According to hybrid DFT (HSE06), Cu_Ge (4-fold site) in orthorhombic Sr2Ir4InGe3 (space group #21) (1 in 9) (remark: doubtful: it includes the strain energy of another functional's geometry) has a substitution energy E_sub of 0.73 eV. In experiments on GeS2 (amorphous), the optical gap is 3.15 eV. At the SCAN+rVV10 level, GeS2 (space group P42/nmc) shows a computed largest eigenvalue gap in the neighborhood of the Fermi level of 1.432 eV and a computed gap between the highest occupied and lowest unoccupied levels of 1.432 eV. According to r2SCAN+rVV10, Sb_Te in a sheet of ZrTeHI (1 in 9) (remark: doubtful) has an electron work function of 4.14 eV. According to DFT (LDA), a (001)-oriented monoclinic Y2PbTe4 surface (space group #12) (13.6 Å film) (remark: doubtful: it includes the strain energy of another functional's geometry) has a surface formation energy of 0.69 J m⁻².